Simulation summary

Calculations on As1 Sn1 Te1 (P-3m1, #164) with vdW-DF3-opt2 yield a density of 6.21 g/cm³, an energy above competing phases of 67 meV/atom and a states at Fermi level of 0.07 per eV per atom.

With r²SCAN+rVV10, we obtain for K2(HTeO3)2·H2O (P2_1, #4) (spin polarisation off) a density of 3.55 g/cm³ and a cohesive energy of 3.71 eV/atom.

Calculations on Cu1 Ga1 Ni5 Te2 (I4mm, #107) with DFT-r2SCAN yield a density of 8.40 g/cm³, a cohesive energy of 4.03 eV/atom and a states at Fermi level of 0.569 per eV per atom.

With r²SCAN+rVV10, we obtain for Ca3 N1 Na1 (P6_3/mmc, #194) a density of 1.75 g/cm³, an energy above competing phases of 46 meV/atom, a cohesive energy of 3.03 eV/atom and a states at Fermi level of 0.47 per eV per atom.